crystal & space group & system & method & remark & result \\
\hline
the gas-phase dissociative ionization e⁻ + FeCp(SiH3)(CO)2 → FeCp(CO)2⁺ + SiH3 + 2 e⁻ & - & - & ωB97M-V//ωB97X-D3(BJ) & not checked against measurements; the double hybrid and the other functionals disagree & thermochemical threshold at 0 K 9.32 eV \\
amorphous indium-gallium oxide (1:1 In:Ga) & - & O atom (neighbours In at 2.10 Å (which has 5 O), In at 2.22 Å (6 O), In at 2.30 Å (5 O), In at 2.35 Å (6 O); 2.99 Å from the defect) at an O vacancy holding one H (charge +1; as H on metal; the missing O was bonded to 2 In and 1 Ga; nearest metals In at 1.8 Å, In at 2.0 Å, Ga at 2.8 Å, In at 3.6 Å and Ga at 3.7 Å) & HSE06 ΔSCF on r2SCAN geometries & not checked against measurements; a learned potential made the glass; includes a lasting rearrangement of the glass; without the cell's charged background, about 0.2 eV higher per unit of positive charge & core-electron binding energy shift ΔCEBE of O 1s from the O mean in the defect-free film -0.21 eV \\
gas-phase dissociation ZrCl3(NMe2)⁺ → ZrCl2(NMe2) + Cl⁺ & - & - & ωB97M-V//ωB97X-D3(BJ) & not checked against measurements; a structure keeps a stray imaginary mode & dissociation energy at 0 K 9.44 eV \\
molybdenum disilicide (MoSi$_{2}$) & I4/mmm & suspended (110)-oriented film, 0.68 nm in thickness,, 3-atomic-layer slab, ordered Cl adsorption on the top side at a coverage of 5.6 × 10¹⁴ atoms/cm² & RPBE on rescaled r2SCAN geometries & this method missed its lab check on elements' work functions & work function Φ averaged over both faces 5.07 eV \\
beta-silicon nitride & - & H$_{i}$-Si$_{N}$ associate, ground-state structure at each charge state q & hybrid DFT (HSE06) & the pair may not be bound; its two charges lie on unlike sites or axes; not checked against measurements & (+2/0) charge transition level above the VBM at -1.5% hydrostatic volume change 1.737 eV; (+2/0) charge transition level above the VBM at +1.5% hydrostatic volume change 1.807 eV; ε(+2/0) − E$_{VBM}$ at -2% biaxial (001) strain 1.390 eV; ε(+2/0) − E$_{VBM}$ at +2% biaxial (001) strain 2.194 eV; (+2/0) charge transition level above the VBM at -1% strain under uniaxial stress along [100], most favorable defect orientation 1.648 eV; (+2/0) charge transition level above the VBM at +1% strain under uniaxial stress along [100], most favorable defect orientation 1.776 eV \\
the gas-phase ion-pair formation e⁻ + Ru(EtCp)(CO) → Ru(EtCp)⁻ + CO⁺ + e⁻ & - & - & B2GP-PLYP-D3(BJ)//ωB97X-D3(BJ) & not checked against measurements; a ground state's spin is unsure & thermochemical threshold at 0 K 16.07 eV \\
amorphous mixed oxide of indium, gallium and zinc in the atomic proportions 1:1:2 & - & O atom (bonded to 1 In and 3 Zn at 1.93 to 2.13 Å), pristine, quenched model 1 & LAK on r2SCAN geometries & such values missed their lab check; a learned potential made the glass & ¹⁷O C_Q -2.25 MHz \\
amorphous mixed oxide of indium, gallium and zinc in the atomic proportions 1:2:1 & - & O atom (bonded to 2 In and 1 Ga at 1.83 to 2.27 Å), pristine, quenched model 3 & DFT (r2SCAN) & such values missed their lab check; a learned potential made the glass & ¹⁷O C_Q 3.99 MHz; asymmetry parameter of the nuclear quadrupole interaction 0.13 \\
TlLu$_{3}$C & Pm$\bar{3}$m & after r2SCAN structural relaxation & hybrid DFT (HSE06) & its Fermi surface is small, so slight doping could change this greatly & resistivity–mean free path product, constant-λ approximation 198 ×10⁻¹⁶ Ω m² \\
wurtzite Al$_{0.75}$Sc$_{0.25}$N with zirconium substituted on 6.25% of cation sites and a compensating cation-vacancy concentration of 2.08% of cation sites & - & fully relaxed, single Al$_{32}$Sc$_{12}$Zr$_{3}$N$_{48}$ SQS & DFT-PBEsol & - & ε$_{⊥}$^S (static, E ⊥ c) 10.22; static dielectric constant parallel to c at constant strain, ε$_{∥}$^S 16.32 \\
freestanding (100)-oriented ZrO$_{2}$ thin film 2 cation layers thick, cut from the ferroelectric orthorhombic Pca2_1 phase & - & bulk P along [001], H$_{2}$O surface density of 2 per 26 Å² on each of the two faces & LDA on r2SCAN+rVV10 geometries & not checked against measurements & E$_{form}$ from bulk monoclinic P21/c and free molecular H$_{2}$O at 0 K -344.7 meV per cation; energy of the parent bulk crystal relative to the bulk monoclinic (P21/c) phase 40.1 meV per cation \\
fluorinated α-Al$_{2}$O$_{3}$(0001) (15.3 bridging F/nm²) after adsorption of 5.8 HF/nm² & - & in-plane supercell area: 1.37 nm2 & r2SCAN+rVV10 & a rebuilt layer, which a real surface needn't reach & q_F from Bader charge analysis, averaged over added F with 1 H in the first coordination shell -0.76 e; mean bonded F-H interatomic distance, added F attached to 1 H 0.957 Å \\